Computed values

Y3In3HfSe8 (R-3m)
functional: r²SCAN+rVV10
shear modulus: 25.0 GPa
elastic modulus: 61.2 GPa
ν: 0.23
mass density: 5.47 g cm⁻³
B: 36.9 GPa
elastic anisotropy (universal index): 0.53

RbTl3Cl4 (Cmmm, no. 65)
functional: r²SCAN+rVV10
mean net atomic charge of Rb from Bader analysis: 0.85 e
mean net atomic charge of Tl from Bader analysis: 0.73 e
mean net atomic charge of Cl from Bader analysis: -0.76 e

RhPdB (Fdd2)
functional: r²SCAN
N(EF): 0.42 per eV per atom

CsAgC2 (P42/mmc, no. 131)
functional: r²SCAN
dNN(C–C): 1.24 Å
first-neighbor distance r(Ag–C): 2.02 Å
first-neighbor distance r(Cs–C): 3.47 Å

La4SiAs2S (P2/m)
functional: r²SCAN+rVV10
volume-normalised absorption cross-section of a small spherical particle in water over 400–700 nm: 13 μm²/μm³
volume-normalised absorption cross-section of a small spherical particle in water over 700–1350 nm: 7.9 μm²/μm³

MgAl2TeS6 (C2/c, no. 15)
functional: r²SCAN
elastic constant C11: 99.4 GPa
elastic constant C12: 33.7 GPa
elastic constant C13: 33.0 GPa
elastic constant C22: 78.4 GPa
elastic constant C23: 35.6 GPa
elastic constant C33: 109 GPa

Y3SbO7 (P-1, no. 2), Mössbauer hyperfine parameters of 121Sb
functional: r²SCAN
average Mössbauer isomer shift (IS) referenced to InSb: 8.10 mm/s

Co2Al5 (P63/mmc, no. 194)
functional: r²SCAN
CIELAB lightness L*: 77
colour parameter a*: 0.00
color parameter b*: 5
chroma in the CIE L*a*b* colour space: 5

LiCa2NS (P4/mmm, no. 123)
functional: r²SCAN
conduction-band density-of-states effective mass: 0.43 m0
effective conduction band density of states (300 K): 7.1e+18 cm⁻³
CB1–CB2 separation: 1.08 eV
mh*: 0.93 m0
valence band DOS mass: 4.0 m0
effective valence band density of states (300 K): 2e+20 cm⁻³

UPuO5 (C2/c, no. 15)
functional: r²SCAN+U
theoretical direct band gap: 1.73 eV
theoretical E_gap with SO coupling: 1.21 eV

MgZr4C3 (R-3m)
functional: r²SCAN
mean imaginary part of the interband dielectric function from 800 to 2500 nm: 28

Mg3Pd3Au2 (Pmmm)
functional: r²SCAN
CIELAB lightness L*: 83
colour parameter a*: 2
color parameter b*: 4
chroma in the CIE L*a*b* colour space: 5